transition-state theory on ωB97M(2)//PBE0-D3(BJ) run on gas-phase reaction BMe3 + H2S → BMe2(SH) + CH4 (remark: not checked against measurements; the barrier from the reactants' complex may be much higher) finished: log10 k_eff (s⁻¹) per molecule at 100 Pa co-reactant pressure and 200 °C = -9.0, log10 k_eff (s⁻¹) per molecule at 100 Pa co-reactant pressure and 300 °C = -7.0, log10 k_eff (s⁻¹) per molecule at 100 Pa co-reactant pressure and 400 °C = -5.6
transition-state theory on r2SCAN-D4//PBE0-D3(BJ) run on gas-phase reaction Al(tBu)3 + HF → Al(tBu)2F + isobutane (remark: not checked against measurements; the reactants first form a complex; the barrier from the reactants' complex may be much higher) finished: log10 k_eff (s⁻¹) per molecule at 100 Pa co-reactant pressure and 300 °C = 6.3, log10 k_eff (s⁻¹) per molecule at 100 Pa co-reactant pressure and 400 °C = 5.8
transition-state theory on CCSD(T)//PBE0-D3(BJ) run on gas-phase reaction MoOF3 + SiH4 → Mo(O)HF2 + SiH3F (remark: not checked against measurements) finished: log10 k_eff (s⁻¹) per molecule at 100 Pa co-reactant pressure and 200 °C = 0.3, log10 k_eff (s⁻¹) per molecule at 100 Pa co-reactant pressure and 300 °C = 0.6, log10 k_eff (s⁻¹) per molecule at 100 Pa co-reactant pressure and 400 °C = 0.9
transition-state theory on CCSD(T)//PBE0-D3(BJ) run on the gas-phase reaction GeI4 + HF → GeFI3 + HI (remark: not checked against measurements; the barrier from the reactants' complex may be much higher) finished: log10 k_eff (s⁻¹) per molecule at 100 Pa co-reactant pressure and 200 °C = -11.8, log10 k_eff (s⁻¹) per molecule at 100 Pa co-reactant pressure and 300 °C = -9.2, log10 k_eff (s⁻¹) per molecule at 100 Pa co-reactant pressure and 400 °C = -7.3
transition-state theory on ωB97M(2)//PBE0-D3(BJ) run on gas-phase reaction WF6 + H2 → WHF5 + HF (remark: not checked against measurements) finished: log10 k_eff (s⁻¹) per molecule at 100 Pa co-reactant pressure and 200 °C = -16.1, log10 k_eff (s⁻¹) per molecule at 100 Pa co-reactant pressure and 300 °C = -12.5, log10 k_eff (s⁻¹) per molecule at 100 Pa co-reactant pressure and 400 °C = -9.9
transition-state theory on r2SCAN-D4//PBE0-D3(BJ) run on gas-phase reaction GeCp2 + H2O → GeCp(OH) + CpH (remark: not checked against measurements; the barrier from the reactants' complex may be much higher) finished: log10 k_eff (s⁻¹) per molecule at 100 Pa co-reactant pressure and 200 °C = -1.6, log10 k_eff (s⁻¹) per molecule at 100 Pa co-reactant pressure and 300 °C = -1.0, log10 k_eff (s⁻¹) per molecule at 100 Pa co-reactant pressure and 400 °C = -0.5
transition-state theory on CCSD(T)//ωB97M-V run on gas-phase reaction TiH4 + H2S → TiH3(SH) + H2 (remark: not checked against measurements; the reactants first form a complex; a lower saddle may have been missed; the barrier from the reactants' complex may be much higher; at the collision or kT/h limit) finished: log10 k_eff (s⁻¹) per molecule at 100 Pa co-reactant pressure and 200 °C = 6.9, log10 k_eff (s⁻¹) per molecule at 100 Pa co-reactant pressure and 300 °C = 6.9, log10 k_eff (s⁻¹) per molecule at 100 Pa co-reactant pressure and 400 °C = 6.8
transition-state theory on PBE0-D3(BJ) run on gas-phase reaction Ge(Me-amd)2 + H2O → Ge(OH)(Me-amd) + HMe-amd, Me-amd: N,N'-dimethylacetamidinato (remark: not checked against measurements; the barrier from the reactants' complex may be much higher) finished: log10 k_eff (s⁻¹) per molecule at 100 Pa co-reactant pressure and 200 °C = -4.1, log10 k_eff (s⁻¹) per molecule at 100 Pa co-reactant pressure and 300 °C = -3.0, log10 k_eff (s⁻¹) per molecule at 100 Pa co-reactant pressure and 400 °C = -2.2
transition-state theory on r2SCAN-D4//PBE0-D3(BJ) run on the gas-phase reaction BMe3 + HF → BMe2F + CH4 (remark: not checked against measurements; the barrier from the reactants' complex may be much higher) finished: log10 k_eff (s⁻¹) per molecule at 100 Pa co-reactant pressure and 200 °C = -4.0, log10 k_eff (s⁻¹) per molecule at 100 Pa co-reactant pressure and 300 °C = -2.8, log10 k_eff (s⁻¹) per molecule at 100 Pa co-reactant pressure and 400 °C = -1.9
transition-state theory on r2SCAN-D4//PBE0-D3(BJ) run on gas-phase reaction TaBr5 + HF → TaFBr4 + HBr (remark: not checked against measurements; the reactants first form a complex; the barrier from the reactants' complex may be much higher) finished: log10 k_eff (s⁻¹) per molecule at 100 Pa co-reactant pressure and 200 °C = 4.2, log10 k_eff (s⁻¹) per molecule at 100 Pa co-reactant pressure and 300 °C = 4.0, log10 k_eff (s⁻¹) per molecule at 100 Pa co-reactant pressure and 400 °C = 3.9
transition-state theory on r2SCAN-D4//PBE0-D3(BJ) run on gas-phase reaction SnMe(NMe2)3 + NH3 → SnMe(NH2)(NMe2)2 + HNMe2 (remark: not checked against measurements; the barrier from the reactants' complex may be much higher) finished: log10 k_eff (s⁻¹) per molecule at 100 Pa co-reactant pressure and 200 °C = -1.6, log10 k_eff (s⁻¹) per molecule at 100 Pa co-reactant pressure and 300 °C = -0.9, log10 k_eff (s⁻¹) per molecule at 100 Pa co-reactant pressure and 400 °C = -0.4
transition-state theory on CCSD(T)//PBE0-D3(BJ) run on gas-phase reaction Li(iPr-amd) + H2O → Li(OH) + HiPr-amd, iPr-amd: N,N'-diisopropylacetamidinato (remark: not checked against measurements; the saddle lies below the separated products; the reactants first form a complex; the barrier from the reactants' complex may be much higher) finished: log10 k_eff (s⁻¹) per molecule at 100 Pa co-reactant pressure and 200 °C = 3.2, log10 k_eff (s⁻¹) per molecule at 100 Pa co-reactant pressure and 300 °C = 4.0, log10 k_eff (s⁻¹) per molecule at 100 Pa co-reactant pressure and 400 °C = 4.5
transition-state theory on ωB97M(2)//PBE0-D3(BJ) run on the gas-phase reaction GeMe4 + NH3 → GeMe3(NH2) + CH4 (remark: not checked against measurements; the barrier from the reactants' complex may be much higher) finished: log10 k_eff (s⁻¹) per molecule at 100 Pa co-reactant pressure and 200 °C = -22.8, log10 k_eff (s⁻¹) per molecule at 100 Pa co-reactant pressure and 300 °C = -18.2, log10 k_eff (s⁻¹) per molecule at 100 Pa co-reactant pressure and 400 °C = -15.0
transition-state theory on ωB97M(2)//PBE0-D3(BJ) run on gas-phase reaction InEt2(hmds) + HF → InEtF(hmds) + C2H6, hmds: bis(trimethylsilyl)amido (remark: not checked against measurements; the barrier from the reactants' complex may be much higher) finished: log10 k_eff (s⁻¹) per molecule at 100 Pa co-reactant pressure and 200 °C = 0.1, log10 k_eff (s⁻¹) per molecule at 100 Pa co-reactant pressure and 300 °C = 0.5, log10 k_eff (s⁻¹) per molecule at 100 Pa co-reactant pressure and 400 °C = 0.8
transition-state theory on PBE0-D3(BJ) run on gas-phase reaction Te(SiMe3)2 + H2O → Te(SiMe3)(OH) + SiHMe3 (remark: not checked against measurements; the barrier from the reactants' complex may be much higher) finished: log10 k_eff (s⁻¹) per molecule at 100 Pa co-reactant pressure and 200 °C = -29.6, log10 k_eff (s⁻¹) per molecule at 100 Pa co-reactant pressure and 300 °C = -23.9, log10 k_eff (s⁻¹) per molecule at 100 Pa co-reactant pressure and 400 °C = -19.9
transition-state theory on ωB97M-V//PBE0-D3(BJ) run on gas-phase reaction BiMe3 + NH3 → BiMe2(NH2) + CH4 (remark: not checked against measurements; the barrier from the reactants' complex may be much higher) finished: log10 k_eff (s⁻¹) per molecule at 100 Pa co-reactant pressure and 200 °C = -16.7, log10 k_eff (s⁻¹) per molecule at 100 Pa co-reactant pressure and 300 °C = -13.2, log10 k_eff (s⁻¹) per molecule at 100 Pa co-reactant pressure and 400 °C = -10.7